We ran r²SCAN+rVV10 on the etch step (*O)2Si(OH)2 + H2O(g) → (*O)Si(OH)3 + *OH (H2O breaking the Si-O back bond; once the site has reacted with 1 H2O) on amorphous SiO2 with 4.1 OH per nm² (at the Si that starts bonded to O at 1.62, O at 1.63, O at 1.63 and O at 1.64 Å, whose 1.63 Å bond breaks, 1.45 nm² cell) (remark: not checked against measurements; one patch of a glass that a learned potential made; one site of one small amorphous model; the surface is metastable, as it has a lower form) and found that its adsorption energy of the pre-reaction complex (negative if exothermic) is -0.80 eV, its relative energy of the product (separated reactants = 0) is -0.46 eV and its reaction energy from separated reactants to product at the most favorable site found is -0.57 eV. We ran ωB97M-V//r²SCAN+rVV10 on the etch step (*Si)GeH(OH)2 + HF(g) → *SiH + GeHF(OH)2(g) (HF breaking the last Ge-Si back bond) on Si(111), with one H on each top Si atom (1.15 nm² cell) (remark: not checked against measurements) and found that its adsorption energy of the unreacted molecule (negative = exothermic) is -0.49 eV, its ΔE (separated reactants → separated products) is -0.24 eV, its E(adsorbed products) − E(separated reactants) is -0.51 eV and its reaction energy of the product desorption step is 0.26 eV.